With mBJ, we obtain for tantalum(V) oxide (C2/m, No. 12) a mean electron mass of 0.90 electron masses.

With hybrid DFT (HSE06), we obtain for Au2NaRb3P2 (Pm, No. 6) a calculated band gap of 1.30 eV.

Calculations on Al5CoRu5Nb (I-4m2, No. 119) (at 6 GPa) with PET-MAD-S 1.6 (machine-learned potential) yield a volume of 13.1 Å³ per atom.

Calculations on Pt2NiCo4Ru (R-3m, No. 166) with PET-OMat-S (machine-learned potential) yield a lowest optical phonon at the zone centre (negative if imaginary) of 39.86 cm⁻¹.

Calculations on InPd2Te (P-6m2, No. 187) with DFT (r2SCAN) yield an elastic Debye temperature of 217.7 K.

Calculations on Pt2TiS3Se3 (P3m1, No. 156) with HSE06+D3 yield a calculated smallest direct gap of 0.970 eV.

With EAM (force field), we obtain for CoW5 (Cmmm, No. 65) a volume of 15.4 Å³ per atom.

With rev-vdW-DF2, we obtain for Pb3P2O8 (C2/m, No. 12) (remark: doubtful: it relaxed to a cell whose proportions differ from the given one's by over 8%) a mean electron mass of 0.57 electron masses.

Calculations on Co3PdNi4 (C2/m) (+2% biaxial strain in the (100) plane) with EAM (force field) yield an energy relative to the unstrained cell of 4.256 meV/atom and a mean in-plane stress, positive in tension of 2.752 GPa.

Calculations on Ta2BaSe2S4 (Cm, No. 8) (at 2 GPa) with MS-B86bl yield a hole mass (harmonic mean over directions) of 0.465 m_e.

Calculations on nickel orthotitanate (Fd-3m, No. 227) with MACE-MPA-0 (machine-learned potential) yield a longitudinal speed of sound in a polycrystal of 7.241 km/s, a transverse speed of sound in a polycrystal of 3.797 km/s and an elastic Debye temperature of 573.5 K.

With DFT (r2SCAN), we obtain for In4Ga2P5As (P3m1) an energy of formation of -0.37 eV per atom.